DFT results

optPBE-vdW run on Ga2AlBAs4 in Cm, monoclinic finished: calculated smallest direct gap = 0.644 eV
HSE06+D3 run on Mg3Sn5O8 in Cmm2, orthorhombic, two-dimensional crystal, 1-layer slab finished: calculated smallest direct gap = 2.884 eV
HISS run on Ga2SiSe in I-42d, tetragonal, (110)-oriented surface, 10.0 Å thick film finished: calculated smallest direct gap = 1.717 eV
rev-vdW-DF2 run on ScSiTe3 in P-31m, sheet, 1 layer finished: calculated smallest direct gap = 0.964 eV
HISS run on Ga3As2Sb in P31m, (10-10) surface, 12.3 Å film finished: calculated smallest direct gap = 1.766 eV
HSEsol run on Cu2HgSiSeTe3 in Cm, monoclinic, (010)-oriented surface, 4.3 Å thick film (remark: doubtful: the cells may differ in a second way, such as a distortion that only some of them made, so their differences needn't come from the stated change) finished: calculated smallest direct gap = 1.804 eV
PBEsol run on MgHN in Ama2, (110) surface, 7.0 Å film finished: calculated smallest direct gap = 2.113 eV
HSE06 run on calcium dioxide in Pna2_1, orthorhombic, (100)-oriented surface, 10.5 Å thick film finished: calculated smallest direct gap = 3.980 eV